Computed values

Calculations on PbVO3 (P4mm) with r2SCAN+U and HSE06 yield a maximum polar-mode LO frequency ωLO of 979 1/cm.
Calculations on NaInBr4 (P212121) with r2SCAN and r2SCAN+rVV10 yield a maximum polar-mode LO frequency ωLO of 249 1/cm.
With r2SCAN+rVV10 and PBEsol+U, we obtain for MnLu₂Se₄ spinel a maximum polar-mode LO frequency ωLO of 237 1/cm.
Calculations on HfGeO₄ (I4₁/amd) with r²SCAN yield a maximum polar-mode LO frequency ωLO of 905 1/cm.
Calculations on rhombohedral CsGeBr3 (R3m) with r2SCAN and r2SCAN+rVV10 yield a maximum polar-mode LO frequency ωLO of 210 1/cm.
Calculations on Ge₇Si₂₅ (P1) with r²SCAN yield a maximum polar-mode LO frequency ωLO of 506 1/cm.
Calculations on Rb₂SiP₄O₁₃ (P1̄) with r²SCAN yield a maximum polar-mode LO frequency ωLO of 1339 1/cm.
With r2SCAN and r2SCAN+rVV10, we obtain for BeGeSb2 (I-42d) a maximum polar-mode LO frequency ωLO of 507 1/cm.
With r²SCAN, we obtain for BaHo2O4 (Pnma) a maximum polar-mode LO frequency ωLO of 582 1/cm.
With r²SCAN, we obtain for KAsO₂ (Pbcm) a maximum polar-mode LO frequency ωLO of 860 1/cm.
Calculations on Pr₂O₂Se (P3̄m1) with r²SCAN yield a maximum polar-mode LO frequency ωLO of 527 1/cm.
Calculations on MnBi₆Te₁₀ (R3̄m) with r2SCAN+rVV10 and PBEsol+U yield a maximum polar-mode LO frequency ωLO of 156 1/cm.
With r²SCAN, we obtain for In₆Ba₄O₁₃ (Iba2) a maximum polar-mode LO frequency ωLO of 731 1/cm.
With r²SCAN, we obtain for WNd₂O₆ (P2₁2₁2₁) a maximum polar-mode LO frequency ωLO of 834 1/cm.
Calculations on CaBa₂Te₃ (P3̄m1) with r2SCAN and r2SCAN+rVV10 yield a maximum polar-mode LO frequency ωLO of 200 1/cm.
With r2SCAN and PBEsol+U, we obtain for briartite (FeCu₂GeS₄) a maximum polar-mode LO frequency ωLO of 370 1/cm.
Calculations on CrSbSe₃ (Pnma) with r2SCAN+rVV10 and PBEsol+U yield a maximum polar-mode LO frequency ωLO of 282 1/cm.
Calculations on K3Na8Fe(NO3)2(SO4)6·6H2O (R-3) with r2SCAN+U+rVV10 and HSE06 yield a maximum polar-mode LO frequency ωLO of 3557 1/cm.
Calculations on V3O5F (Pmn21) with r2SCAN+U and HSE06 yield a maximum polar-mode LO frequency ωLO of 827 1/cm.
Calculations on Sr₃Ge₂B₆O₁₆ (P1̄) with r²SCAN yield a maximum polar-mode LO frequency ωLO of 1432 1/cm.
With r2SCAN+U and HSE06, we obtain for Ni₂GeF₈ (C2/m) a maximum polar-mode LO frequency ωLO of 697 1/cm.
With r²SCAN, we obtain for Hf₂Y₂O₅Se₂ (I4/mmm) a maximum polar-mode LO frequency ωLO of 956 1/cm.
With r²SCAN, we obtain for Rb₂SiF₆ (Fm3̄m) a maximum polar-mode LO frequency ωLO of 791 1/cm.
Calculations on alpha-SnF2 (C2/c) with r²SCAN yield a maximum polar-mode LO frequency ωLO of 509 1/cm.